{"formula": "VMn2Sn", "sg": "Fm-3m", "xc": "WC", "density of states within about 0.2 eV of the Fermi level [states/eV per atom]": 0.625, "mean Fermi velocity [10⁵ m/s]": 2.303, "spin polarisation near the Fermi level [%]": -81.86, "largest spin moment on one atom [μB]": 0.736}